Within r²SCAN, P substituting for Si at the coincidence interface of C54 TiSi2(001) with Ta-terminated WC-type TaN(0001) (most stable site, one solute atom per 1.38 nm², matched at 7:19 surface cells, rotated by 4.2°, TaN strained by -1.2% and -1.8%, with a the shortest axis and c the longest) (remark: an idealized interface, with no sites tried inside the TaN; the host has moments that may be an artifact) is found to have a d_min(P-Si) at the P solute of 2.35 angstrom, a d_min(P-Ti) at the P solute of 2.40 angstrom, a d_min(P-Ta) at the P solute of 2.51 angstrom, a net Bader charge of the P solute of -1.45 e and a P solute Voronoi volume of 14.0 Å3.